{"formula": "hexagonal Ta2SiC", "sg": "P63/mmc, #194", "xc": "r2SCAN", "average interband contribution to Im(ε) in the 800–2500 nm range": 30}
{"formula": "hexagonal Hf6CoBi2", "sg": "P-62m, #189", "xc": "r2SCAN", "average interband contribution to Im(ε) in the 800–2500 nm range": 30}
{"formula": "orthorhombic ScTiPd4", "sg": "Cmcm, #63", "xc": "r2SCAN", "average interband contribution to Im(ε) in the 800–2500 nm range": 34}
{"formula": "Sc3HfNi4", "sg": "I4/mmm", "xc": "r2SCAN", "average interband contribution to Im(ε) in the 800–2500 nm range": 12}
{"formula": "Ti2NiIrCu2Al2", "sg": "P-4m2", "xc": "r2SCAN", "average interband contribution to Im(ε) in the 800–2500 nm range": 25}
{"formula": "tetragonal DyCo2B2", "sg": "I4/mmm, #139", "xc": "r2SCAN", "average interband contribution to Im(ε) in the 800–2500 nm range": 23}
{"formula": "tetragonal SrPt4Ga2", "sg": "P42/mnm, #136", "xc": "r2SCAN", "average interband contribution to Im(ε) in the 800–2500 nm range": 22}
{"formula": "tetragonal Hf2Au3", "sg": "P4/nmm, #129", "xc": "r2SCAN", "average interband contribution to Im(ε) in the 800–2500 nm range": 25}
{"formula": "Mg8Ga3Sn2", "sg": "Cmmm", "xc": "r2SCAN", "average interband contribution to Im(ε) in the 800–2500 nm range": 26}
{"formula": "LiMgGe", "sg": "Pmmn", "xc": "r2SCAN", "average interband contribution to Im(ε) in the 800–2500 nm range": 2.4}
{"formula": "trigonal Ti2Co4Ga3", "sg": "P-3m1, #164", "xc": "r2SCAN", "average interband contribution to Im(ε) in the 800–2500 nm range": 21}
{"formula": "tetragonal LaMnSi", "sg": "P4/nmm, #129", "xc": "r2SCAN", "average interband contribution to Im(ε) in the 800–2500 nm range": 25}
{"formula": "Hf2Al", "sg": "I4/mcm", "xc": "r2SCAN", "average interband contribution to Im(ε) in the 800–2500 nm range": 28}
{"formula": "Ba2Ag3AuBi4", "sg": "P-4m2", "xc": "r2SCAN+rVV10", "average interband contribution to Im(ε) in the 800–2500 nm range": 19}
{"formula": "tetragonal AuNpN", "sg": "P4/nmm, #129", "xc": "r2SCAN", "average interband contribution to Im(ε) in the 800–2500 nm range": 20}
{"formula": "Hf3Cu4Sn2", "sg": "P-62m", "xc": "r2SCAN", "average interband contribution to Im(ε) in the 800–2500 nm range": 27}
{"formula": "rhombohedral CaHfBi2", "sg": "R-3m, #166", "xc": "r2SCAN+rVV10", "average interband contribution to Im(ε) in the 800–2500 nm range": 17}
{"formula": "ZrNb2Ge2", "sg": "P4/mbm", "xc": "r2SCAN", "average interband contribution to Im(ε) in the 800–2500 nm range": 42}
{"formula": "monoclinic ZrPd2Pt8", "sg": "C2/m, #12", "xc": "r2SCAN", "average interband contribution to Im(ε) in the 800–2500 nm range": 79}
{"formula": "TiCuSn2", "sg": "P4/nmm", "xc": "r2SCAN", "average interband contribution to Im(ε) in the 800–2500 nm range": 30}
{"formula": "orthorhombic Ca2Pt8P", "sg": "Amm2, #38", "xc": "r2SCAN", "average interband contribution to Im(ε) in the 800–2500 nm range": 47}
{"formula": "hexagonal CaMn3Ge2", "sg": "P63/mmc, #194", "xc": "r2SCAN", "average interband contribution to Im(ε) in the 800–2500 nm range": 18}
{"formula": "monoclinic Zr4CuSi4", "sg": "C2/m, #12", "xc": "r2SCAN", "average interband contribution to Im(ε) in the 800–2500 nm range": 30}
{"formula": "Ca2Cu2Sn3", "sg": "Cmcm", "xc": "r2SCAN", "average interband contribution to Im(ε) in the 800–2500 nm range": 16}